DFT results

RPBE//rev-vdW-DF2 run on the reaction Ta(CH3O)4(NH)* → Ta(CH3O)4N* + H* on N-terminated ε-TaN(10-11) (remark: this method puts whole depositions too far uphill) finished: ΔE_r (each adsorbed species calculated separately) = -1.15 eV
rev-vdW-DF2//r2SCAN+rVV10 run on hydroxylated (101) surface of α-cristobalite SiO₂, 4.9 OH nm⁻², all single silanols, reaction O-VO(OiPr)2* + O → O-VO(OiPr)(OCMe2)* + OH (hydrogen abstraction by a radical; following O-H* + VO(OiPr)3 → O-VO(OiPr)2* + iPrOH; the grafted V is bonded to one O of the surface), 1.63 nm² cell (remark: not checked against measurements) finished: reaction energy ΔE, separated reactants → separated products = -1.15 eV
RPBE//rev-vdW-DF2 run on H₂* → 2 H* on O-precovered Ir(211) (9.1 O/nm²), 1.09 nm² cell (remark: not checked against measurements; a pose with a barely broken bond is lower; an adsorbed state may be short-lived; the layer rearranges into a lower form than its reference; the layer has a lower arrangement that the search missed; the search may have missed a lower arrangement of the layer) finished: ΔE_r (each adsorbed species calculated separately) = -0.49 eV
optB88-vdW//rev-vdW-DF2 run on reaction Rh(cod)(Cp)* + O* → Rh(cod)* + cyclo[CH(O)CHCHCHCH]* on Rh(100), cod: 1,5-cyclooctadiene (remark: this method puts whole depositions too far uphill) finished: ΔE_r (each adsorbed species calculated separately) = -1.79 eV
rev-vdW-DF2 run on elementary step cyclo[CH₂CH₂CH₂CH₂CH₂CH₂CH₂CH₂]* → cyclo[CH₂CH₂CH₂CH₂CH₂CH₂CH₂CH]* + H* on the Pt(111) surface (remark: not checked against measurements) finished: ΔE_r (each adsorbed species calculated separately) = -0.06 eV
RPBE//r2SCAN+rVV10 run on Ge(111), with one H on each top Ge atom, etch step (*Ge)GeHCl2 → *GeH + GeCl2(g) (GeCl2 leaving), 1.25 nm² cell (remark: r2SCAN+rVV10 missed its lab check on desorption) finished: reaction energy ΔE with the products at infinite separation = 0.25 eV
RPBE//rev-vdW-DF2 run on cyclo[C(CH₂CH₃)CH₂CH₂CH₂CH₂]* → cyclo[C(CH₂CH₃)CH₂CH₂CH₂CH]* + H* on Al/Ru-terminated RuAl(110) (remark: not checked against measurements) finished: ΔE_r (each adsorbed species calculated separately) = -0.51 eV
optB88-vdW//rev-vdW-DF2 run on loss of one I atom from adsorbed CH₃I to the surface, forming CH₃* and I*, on Al-terminated NiAl(100) (remark: not checked against measurements) finished: ΔE_r (each adsorbed species calculated separately) = -2.44 eV
rev-vdW-DF2//r2SCAN+rVV10 run on otherwise adsorbate-free GaN(101̄0) surface, reaction SiH3* → SiH2* + H* (decomposition of an adsorbed fragment; the group's H moves to a surface Ga atom that is three or more bonds from its site, and its Si atom bonds to a surface N atom that is two bonds from its site) at two bonded surface atoms (Ga-H and N-SiH3), 1.32 nm² cell (remark: not checked against measurements) finished: reaction energy (negative = exothermic) = 0.61 eV, reaction energy into the product at the optimal site identified = -0.51 eV
r2SCAN+rVV10//rev-vdW-DF2 run on formation of SiN(CH₃)₂* and H* from adsorbed SiHN(CH₃)₂ on (010)-oriented ScSi with Sc/Si surface termination (Miller indices for c < a < b) (remark: not checked against measurements) finished: ΔE_r (each adsorbed species calculated separately) = -0.17 eV
RPBE//rev-vdW-DF2 run on the reaction Al(CH3)2F* → Al(CH3)F* + CH3* on Al-terminated D023-ZrAl3(110) (remark: this method puts whole depositions too far uphill) finished: ΔE_r (each adsorbed species calculated separately) = -0.15 eV
optB88-vdW//rev-vdW-DF2 run on the reaction Si3H8* + Cl* → SiH3SiH2SiH2* + HCl* on Si/Ti-terminated Ti5Si3(0001) (remark: not checked against measurements; the program warned about an electronic state; an adsorbate has partly split) finished: ΔE_r (each adsorbed species calculated separately) = 1.96 eV